Within r²SCAN+rVV10, RbLiMn2As2 (P4/nmm) is found to have an atomic volume of 21.9 Å³ per atom.
Y(HCO2)3 (R3m) was studied in r2SCAN meta-GGA, where its atomic volume equals 9.4 Å³ per atom.
CsBaLuCl6 (P312) was studied in DFT (PBE), where its atomic volume equals 40.9 Å³ per atom.
Li5Fe3Si2O10 (P-1) was studied in r²SCAN+U, where its atomic volume equals 8.6 Å³ per atom.
Within r2SCAN meta-GGA, Li5TaO5 (C2/m) is found to have an atomic volume of 9.7 Å³ per atom.
PuO3 (plutonium(VI) oxide) (Pm-3m) was studied in r2SCAN meta-GGA, where its atomic volume equals 17.1 Å³ per atom.
Mo4PtB4 (P-4m2) was studied in DFT (PBE), where its atomic volume equals 11.0 Å³ per atom.
Within r²SCAN+U, Li7V2O4F7 (C2) is found to have an atomic volume of 9.6 Å³ per atom.